r2SCAN+rVV10 run on single iridium adatom at the B-type step edge, with its triangular microfacet, on ruthenium (0001) (remark: this method missed its lab check on barriers; the slab's magnetism may be an artefact) finished: E_d for hopping along the lower side of the step edge = 0.818 eV
a collision-limit estimate on r2SCAN-D4//PBE0-D3(BJ) run on gas-phase reaction Hf(CF3)Cl3 → Hf(CF3)Cl2 + Cl (remark: not checked against measurements; a species has a lower, rearranged form) finished: maximum possible log10 k∞ at 200 °C, k∞ in s⁻¹ = -39.6, maximum possible log10 k∞ at 300 °C, k∞ in s⁻¹ = -29.5, maximum possible log10 k∞ at 400 °C, k∞ in s⁻¹ = -22.4
DFT-r2SCAN run on diamond cubic silicon (Fd3̄m), defect pair of an interstitial H atom and an interstitial H atom (Hᵢ–Hᵢ), charge 0, nearly D2d symmetry, local vibrational mode: the 2nd highest of 4, mainly a rattling of the whole H2 molecule finished: KE(H)/KE(mode) for one of the defect's two H atoms = 0.53, modal KE fraction on the other defect H = 0.43, angle of the mode eigenvector to a ⟨100⟩ axis at one of the defect's two hydrogen atoms = 20 deg
DFT-HSE06 run on cubic indium oxide, substitutional Y impurity at the In site (YIn), charge +1, spin 1/2, on the In site with 6 O at a mean 2.19 Å, about C2 symmetry, nucleus: Y with 6 O at 2.19 to 2.30 Å, part of the defect, 3.69 Å from the atom with the most spin finished: Voronoi atomic spin population ρ = 0.000 electrons
PBE0-D3(BJ) run on gaseous Zn(N(CH3)2)(C2H5) finished: central Zn to ligand C bond distance = 1.923 Å, central Zn to ligand N bond distance = 1.807 Å, intrinsic atomic orbital charge of the central Zn atom = 1.23 e, Bader partial charge on the central zinc atom = 0.91 e
DFT-r2SCAN run on alpha-gallium nitride, defect pair of a N vacancy defect and a substitutional Si impurity at the Ga site (VN–SiGa), net spin moment: 1 μB for charge +3, 0 μB for charge +2, metastable defect configuration for charge +2 (remark: one charge is never the lowest (negative U); the pair isn't bound at some charges; one charge would lose its carrier to a band; such barriers missed their lab check, and real ones can be far lower) finished: height of the crossing point above the initial-state minimum in the configuration coordinate diagram, electron capture at q = +3 = 0.77 eV, classical h⁺ capture barrier (CCD curve crossing, q_initial = +2) = 0.29 eV
ωB97X-D3(BJ) run on gaseous Ir(EtCp)(cod)⁻, doublet, anion of: (1,5-cyclooctadiene)(ethylcyclopentadienyl)iridium (remark: the ion is at best metastable) finished: min. Ir-C distance (centre to ligand) = 2.095 Å, center-to-ligand d_max(Ir–C) = 2.863 Å, EtCp-Ir-cod angle = 176 degrees
transition-state theory on ωB97M-V//r2SCAN+rVV10 run on SiOCH, modeled as methylated amorphous SiO₂ with 2.8 Si-CH₃ and 1.4 OH per nm², reaction O-H* + Ru(tmm)(CO)3 → O-Ru(CO)3(tmm·H)* (Ru(tmm)(CO)3 = tricarbonyl(trimethylenemethane)ruthenium) at a full inhibitor layer of butyltrihydroxysilane (bound by Si(nBu)(OH)3 → SiC4H11O3* + H*; 2.8 per nm²), at a gas pressure of 10 Pa, in a 1.45 nm² simulation cell (remark: not checked against measurements; from a constrained structure, not a true saddle; one patch of a glass that a learned potential made; the product can fall back, so it assumes a further step that takes 1 s; the slab may have a lower form; the true top may be higher; with estimated vibrations) finished: log10 of the net turnover frequency in s⁻¹ at 150 °C, neglecting competing reactions = -20.5, log10 of the net turnover frequency in s⁻¹ at 250 °C, neglecting competing reactions = -19.2, log10 of the net turnover frequency in s⁻¹ at 350 °C, neglecting competing reactions = -18.3
HISS run on interstitial H near the interface of amorphous Al2O3 on amorphous SiO2, 2.1 Å into the amorphous Al2O3 from interface 1, bonded to 1 O at charge +1, bonded to 2 Al at charge -1, Fermi level at the VBM of amorphous Al2O3, against H2 molecules (remark: one site in one model; not checked against measurements) finished: E_form(q = 0) = 2.58 eV
r2SCAN+rVV10 run on antipolar orthorhombic (Pbca) HfO2 with Mo on 6.25% of the cation sites and compensating vacancies on 3.12% of the cation sites, stress-free, one quasi-random Hf29Mo2O64 cell (remark: not checked against measurements) finished: calculated bandgap energy (counting any defect levels) = 2.19 eV
PBEsol ΔSCF on HSE06 geometries run on Al₂O₃ on (0001) Al₀.₂₅Ga₀.₇₅N, Ga atom (bonded to 3 N at 1.98 to 2.11 Å and 1 Ga at 2.68 Å; 1.8 Å from the defect's centre; 5.9 Å into the Al0.25Ga0.75N from the interface at the Ga face (0001) of Al0.25Ga0.75N) at an N vacancy (charge -1; 6.1 Å into the Al0.25Ga0.75N from the interface at the N face (000-1) of Al0.25Ga0.75N) in a stack (remark: atoms' shifts narrowly missed their lab check; one small model of the interface; the glass has partly ordered) finished: Ga 2p core-level shift relative to the mean binding energy inside defect-free Al₀.₂₅Ga₀.₇₅N = -0.80 eV, initial-state contribution to the Ga 2p core-level shift relative to the mean line position inside defect-free Al₀.₂₅Ga₀.₇₅N = -0.27 eV, final-state contribution to the Ga 2p binding-energy shift relative to the mean line inside defect-free Al₀.₂₅Ga₀.₇₅N = -0.53 eV
harmonic transition-state theory on rev-vdW-DF2 run on CHCHCCHCHC(ads) → CCHCHC(ads) + C₂H₂(ads) on W(110) (remark: this method missed its lab check on barriers) finished: log₁₀ of the forward rate constant k_f (s⁻¹) at 200 °C = 9.5, log₁₀ of the forward rate constant k_f (s⁻¹) at 300 °C = 10.2, log₁₀ of the forward rate constant k_f (s⁻¹) at 400 °C = 10.6, common logarithm of the rate constant of the back reaction in s⁻¹ per site, at 300 °C and unit coverages = -0.4
PBEsol on r2SCAN+rVV10 geometries run on Ruddlesden-Popper phase Sr₂TiO₄ with 1 K-for-Sr and 1 Ta-for-Ti substitutions per 4 formula units, lowest arrangement found, stress-free, space group Pmm2, the ideal Ruddlesden-Popper cell's axes a ≤ b (remark: not checked against measurements) finished: average Born effective charge of Sr along the a axis = 2.38 e, ⟨Z*_bb⟩ of Sr = 2.38 e, mean cc component of the Born effective charge tensor of Sr = 2.71 e, average Born effective charge of K along the a axis = 1.11 e, ⟨Z*_bb⟩ of K = 1.11 e, mean cc component of the Born effective charge tensor of K = 1.34 e
DFT-HSE06 run on sinoite (disilicon dinitride oxide), Si vacancy defect (VSi), charge -1, spin 1/2, about C1 symmetry, nucleus: Si with 1 O at 1.63 Å and 3 N at 1.72 to 1.73 Å, 3.7 Å from the atom with the most spin (remark: this charge is never the stable one; the isotropic part lacks core polarization) finished: smallest-magnitude principal value of the ²⁹Si hyperfine tensor = 1.13 MHz, ²⁹Si hyperfine parameter A_2 (principal values ordered by magnitude) = 1.59 MHz, ²⁹Si HF tensor principal value A_ii (largest in magnitude) = 2.06 MHz
ωB97M-V//ωB97X-D3(BJ) run on intermediate in the gas-phase ligand-exchange reaction TaF₅ + Al(C₂H₅)₃ → Ta(C₂H₅)F₄ + Al(C₂H₅)₂F, S = 0, new bonds formed and old bonds not yet broken (remark: not checked against measurements) finished: H − H(separated reactants) at 298 K = -113.6 kJ/mol
r2SCAN+rVV10 run on gaseous titanium tetrabromide (TiBr4), Br atom (bonded to Ti; one of 4 alike), free molecule finished: Br–Ti bond length = 2.32 Å